Computed values

Crystal & Symmetry & System & Functional & Nearest-neighbour Ni–P distance, charge state 0 [angstrom] & Distance of the Ni atom from the lattice site, charge 0 [angstrom] & Nearest-neighbour Ni–P distance, charge state -1 [angstrom] & Distance of the Ni atom from the lattice site, charge -1 [angstrom] & Nearest-neighbour Ni–P distance, charge state -2 [angstrom] & Distance of the Ni atom from the lattice site, charge -2 [angstrom] \\
\hline
InAl3P4 & P-43m & Ni on In's site, an ordered alloy & r2SCAN & 2.29 & 0.01 & 2.28 & 0.13 & 2.29 & 0.03 \\